Experiment gives bulk NbIr (phase not stated) a band gap of 0 eV (a metal, no gap). a NbIr(100) slab (Pmma) (6.8 Å thick) was studied in r²SCAN+SOC, where its calculated band gap equals 0.00 eV.
Bi2In2Sb2Se9 (C2/m) was studied in rev-vdW-DF2, where its formation energy from the elements equals -0.38 eV atom⁻¹.
Within GGA-PBEsol, a PdNiSn(10$\bar{1}$0) slab (P$\bar{6}$2m) (6.1 Å thick) is found to have an electronic DOS in a window of about ±0.2 eV centered on the Fermi energy of 0.461 states/eV per atom.
Neutral V$_{Mg}$ (next to 1 S and 3 Te) in Mg$_{2}$Cd$_{3}$S$_{4}$Te (R3m) (pure-element reservoirs, 40-atom supercell) was studied in r²SCAN (remark: doubtful), where its ΔE$_{f}$ equals 3.75 eV.
Within GGA-PBEsol, neutral Sn$_{Si}$ in SnGe$_{2}$SiSe$_{8}$ (P$\bar{4}$) (pure-element reservoirs, 48-atom supercell) is found to have a ΔE$_{f}$ of 0.44 eV.
a Ca$_{2}$ZnNAs(100) slab (P2$_{1}$/m) (6.3 Å thick) was studied in r²SCAN, where its ionisation energy equals 2.42 eV.
Mg2ZnCdS3Se (Amm2) was studied in WC, where its ΔE$_{mix}$ vs. Amm2 Mg$_{2}$Cd$_{2}$S$_{3}$Se and Amm2 Mg$_{2}$Zn$_{2}$S$_{3}$Se equals 19.24 meV atom⁻¹.
Within HSE, neutral Ru$_{Pt}$ (site 3 of 3) in Ti$_{2}$RuPt$_{5}$ (Pbam) (pure-element reservoirs, 32-atom supercell) (remark: doubtful: it includes the strain energy of another functional's geometry) is found to have a ΔE$_{f}$ of 0.67 eV.
The (100) surface of FeBi2F8 (C2/m) (9.3 Å film) was studied in HSE, where its average nearest-neighbour interatomic distance equals 2.067 angstrom, its height difference between the highest and lowest nuclei in the film equals 7.859 angstrom and its shortest nearest-neighbor distance equals 1.814 angstrom.
As$_{O}$ in 2H-YCuO$_{2}$ (P6$_{3}$/mmc) (substitution level 1/16) was studied in DSH, where its total magnetic moment per cell equals 1 μ_B.
a CuInSn(101) slab (P4$_{2}$/mmc) (7.3 Å thick) was studied in r²SCAN, where its average nearest-neighbour interatomic distance equals 2.714 angstrom, its height difference between the highest and lowest nuclei in the film equals 5.593 angstrom and its shortest nearest-neighbor distance equals 2.668 angstrom.
Within optPBE-vdW, a neutral F interstitial in La2H2Cl3I (P3m1) (32-atom cell) (remark: doubtful: the moment doesn't fit the electron count, so bands are partly filled on this k-mesh) is found to have a total magnetic moment per cell of 0.776 μ_B and a maximum local spin moment of 0.156 μ_B.
a CoCrAs$_{2}$(100) slab (Pmn2$_{1}$) (5.2 Å thick) was studied in GGA-PBEsol, where its workfunction equals 4.51 eV.
The (010) surface of LaScC (Pmmn) (4.6 Å film) was studied in HSE, where its workfunction equals 2.30 eV.
Li$_{Pd}$ (4-fold site) in Ba$_{2}$YPd$_{3}$Sb$_{4}$ (C222) (substitution level 1/9) was studied in SevenNet-l3i5 (machine-learned potential), where its ΔE$_{sub}$ equals 0.05 eV.
Neutral Sb$_{i}$ in Ra$_{2}$MgSb$_{2}$ (Ibam) (simulation box of 30 atoms) was studied in TPSS (remark: doubtful: the moment doesn't fit the electron count, so bands are partly filled on this k-mesh), where its total magnetic moment per cell equals 0.833 μ_B and its maximum local spin moment equals 0.143 μ_B.